Formula & Symmetry & Method & Result \\
\hline
triclinic C$_9$H$_{10}$O$_4$ & P$\bar{1}$ & r2SCAN+rVV10 & minimum H–O interatomic distance 1.02 Å; minimum C–H interatomic distance 1.08 Å; minimum C–O interatomic distance 1.24 Å; nearest-neighbour spacing d(C–C) 1.38 Å \\
orthorhombic ScZr$_{14}$Ti & Amm2 & DFT (r2SCAN) & minimum Zr–Ti interatomic distance 2.98 Å; nearest-neighbour spacing d(Zr–Zr) 3.05 Å; minimum Sc–Zr interatomic distance 3.11 Å \\
monoclinic RbTl$_2$PuF$_6$ & P2$_1$/c & DFT (r2SCAN) & minimum Pu–F interatomic distance 2.28 Å; minimum Tl–F interatomic distance 2.69 Å; minimum Rb–F interatomic distance 2.77 Å \\
tetragonal Cu$_2$ZnIn & P4/mmm & DFT (r2SCAN) & minimum Cu–Zn interatomic distance 2.53 Å; minimum Cu–In interatomic distance 2.80 Å \\